First-principles data

With HSE, we obtain for Sc on Zr's site in monoclinic ZrO2 [P21/c] (charge +1, spin 1, about C1 symmetry, nucleus: O with 3 Zr at 2.06 to 2.14 Å, 2.73 Å from the atom with the most spin) (remark: a lower, rearranged state exists) a principal ¹⁷O hyperfine value (smallest in size) of 0.96 MHz, a principal ¹⁷O hyperfine value (middle in size) of 1.18 MHz, a principal ¹⁷O hyperfine value (largest in size) of -8.80 MHz and a core-polarization part of the isotropic ¹⁷O hyperfine coupling of 2.69 MHz. With HSE, we obtain for Cu on Y's site in cubic Y2O3 [Ia-3] (charge +2, spin 1, on the Y site with 6 O at a mean 2.28 Å, about C1 symmetry, nucleus: O with 1 Cu at 1.90 Å and 3 Y at 2.30 to 2.51 Å, 2.94 Å from the atom with the most spin) (remark: a lower, rearranged state exists) a principal ¹⁷O hyperfine value (smallest in size) of 0.32 MHz, a principal ¹⁷O hyperfine value (middle in size) of 0.42 MHz, a principal ¹⁷O hyperfine value (largest in size) of -9.07 MHz and a core-polarization part of the isotropic ¹⁷O hyperfine coupling of 2.56 MHz. Calculations on platinum replacing hafnium in ordered Hf0.5Zr0.5O2 [Pc] (polar orthorhombic phase, Hf and Zr in alternate (001) planes, charge -3, spin 1/2, about C1 symmetry, nucleus: O with 2 Zr at 2.05 to 2.19 Å and 1 Hf at 2.15 Å, 2.64 Å from the atom with the most spin) with HSE (remark: this charge is never the stable one) yield a principal ¹⁷O hyperfine value (smallest in size) of -23.8 MHz, a principal ¹⁷O hyperfine value (middle in size) of -24.1 MHz, a principal ¹⁷O hyperfine value (largest in size) of -66.9 MHz and a core-polarization part of the isotropic ¹⁷O hyperfine coupling of 11.7 MHz. Calculations on a defect pair of fluorine replacing oxygen and iron replacing gallium in β-Ga2O3 (charge 0, spin 2, on the O site with 3 Ga at a mean 1.91 Å and the Ga site with 6 O at a mean 2.00 Å, about C1 symmetry, nucleus: O with 3 Ga at 1.84 to 2.03 Å and 1 Fe at 2.13 Å, 2.13 Å from the atom with the most spin) with HSE yield a principal ¹⁷O hyperfine value (smallest in size) of -8.31 MHz, a principal ¹⁷O hyperfine value (middle in size) of -9.05 MHz, a principal ¹⁷O hyperfine value (largest in size) of -15.1 MHz and a core-polarization part of the isotropic ¹⁷O hyperfine coupling of 1.16 MHz. With HSE, we obtain for a defect pair of magnesium replacing aluminum and hydrogen in an interstitial position in θ-Al2O3 (charge -1, spin 1/2, on the Al site with 6 O at a mean 1.93 Å, about C1 symmetry, nucleus: O with 3 Al at 1.78 to 1.87 Å, 2.25 Å from the atom with the most spin) (remark: this charge is never the stable one) a principal ¹⁷O hyperfine value (smallest in size) of -34.8 MHz, a principal ¹⁷O hyperfine value (middle in size) of -34.9 MHz, a principal ¹⁷O hyperfine value (largest in size) of -54.8 MHz and a core-polarization part of the isotropic ¹⁷O hyperfine coupling of 4.56 MHz. Calculations on a defect pair of indium replacing hafnium and tin replacing hafnium in monoclinic HfO2 (charge 0, spin 1/2, about C1 symmetry, nucleus: O with 2 Hf at 2.14 to 2.22 Å and 1 In at 2.22 Å, with the most spin) with HSE (remark: a lower, rearranged state exists) yield a principal ¹⁷O hyperfine value (smallest in size) of 77.0 MHz, a principal ¹⁷O hyperfine value (middle in size) of 78.2 MHz, a principal ¹⁷O hyperfine value (largest in size) of -294 MHz and a core-polarization part of the isotropic ¹⁷O hyperfine coupling of 105 MHz. Calculations on a defect pair of lithium replacing magnesium and titanium replacing magnesium in MgO (charge 0, spin 1/2, about Cs symmetry, nucleus: O with 1 Ti at 2.05 Å, 4 Mg at 2.06 to 2.11 Å and 1 Li at 2.21 Å, 2.05 Å from the atom with the most spin) with HSE yield a principal ¹⁷O hyperfine value (smallest in size) of 5.37 MHz, a principal ¹⁷O hyperfine value (middle in size) of 6.29 MHz, a principal ¹⁷O hyperfine value (largest in size) of -8.07 MHz and a core-polarization part of the isotropic ¹⁷O hyperfine coupling of 2.17 MHz. With HSE, we obtain for technetium replacing silicon in alpha-quartz SiO2 [P3221] (charge 0, spin 1/2, about C2 symmetry, nucleus: O with 1 Si at 1.62 Å and 1 Tc at 1.86 Å, 1.86 Å from the atom with the most spin, mean of 2 alike) (remark: the ground state is unsure) a principal ¹⁷O hyperfine value (smallest in size) of 2.76 MHz, a principal ¹⁷O hyperfine value (middle in size) of 9.24 MHz, a principal ¹⁷O hyperfine value (largest in size) of -26.2 MHz and a core-polarization part of the isotropic ¹⁷O hyperfine coupling of 5.64 MHz.